FeSnMgF6 [No. 5], (100) surface, t_film = 10.5 Å / HSE06 / ionization potential: 5.69 eV
Pt3S2TeSe3, 2D sheet / PBEsol (remark: doubtful) / ionization potential: 5.54 eV
La2Zr2O5Te2 [I4/mmm], (101) surface, 8.1 Å film / HSE06 / ionization potential: 3.68 eV
ZrNa2Cl6 [No. 148], 2D sheet, 3-layer / r2SCAN+D3(BJ) / ionization potential: 8.42 eV
SnLa2BaO6 [No. 14], (001) surface, t_film = 13.1 Å / HISS / ionization potential: 5.02 eV
Sr3V2O8 [C2], (100) surface, 13.1 Å film / PBEsol / ionization potential: 5.67 eV
Mo2SeS3 [Pm], sheet, 3 layers / r2SCAN+rVV10 (remark: doubtful) / ionization potential: 5.91 eV
delafossite AlCuO2 [No. 166], (11-20) surface, t_film = 5.7 Å / r2SCAN-L / ionization potential: 4.70 eV
CdZnS2 [Pmc21], (110) surface, 3.4 Å film / LDA / ionization potential: 6.19 eV
RbSr2TaO5 [Immm], (100) surface, 8.0 Å film / MS-PBEl / ionization potential: 3.41 eV
FeCs2F6 [No. 164], (11-20) surface, t_film = 12.2 Å / r2SCAN / ionization potential: 6.17 eV
InGa2AlP4 [P3m1], (11-20) surface, 7.8 Å film / HSE06 / ionization potential: 6.04 eV
TaBiO4 [No. 8], (010) surface, t_film = 7.9 Å / LDA / ionization potential: 6.78 eV
Mg2BaO3 [No. 71], (100) surface, t_film = 3.5 Å / r2SCAN+D3(BJ) / ionization potential: 4.44 eV
IrCuS2 [No. 166], (11-20) surface, t_film = 10.7 Å / rev-vdW-DF2 / ionization potential: 5.32 eV
SnCdO3 [No. 11], (010) surface, t_film = 11.4 Å / HSE06 / ionization potential: 6.66 eV